CO2 adsorbed on Mo(111) was studied in r²SCAN+rVV10//rev-vdW-DF2 (remark: the same calculation in rev-vdW-DF2 missed its lab check on binding energies), where its G_ads (harmonic), 10 Pa, 200 °C equals -1.08 eV, its G_ads (harmonic), 10 Pa, 300 °C equals -0.83 eV and its G_ads (harmonic), 10 Pa, 400 °C equals -0.59 eV.
chd adsorbed on Ru(0001) (chd: 1,3-cyclohexadiene) was studied in rev-vdW-DF2 (remark: this method missed its lab check on binding energies), where its G_ads (harmonic), 10 Pa, 200 °C equals -1.16 eV, its G_ads (harmonic), 10 Pa, 300 °C equals -0.88 eV and its G_ads (harmonic), 10 Pa, 400 °C equals -0.60 eV.
Within r²SCAN+rVV10//rev-vdW-DF2, HCN adsorbed on Si-terminated tetragonal MoSi2(112) (remark: the same calculation in rev-vdW-DF2 missed its lab check on binding energies; the surface itself rearranges) is found to have a G_ads (harmonic), 10 Pa, 200 °C of -0.51 eV, a G_ads (harmonic), 10 Pa, 300 °C of -0.24 eV and a G_ads (harmonic), 10 Pa, 400 °C of 0.02 eV.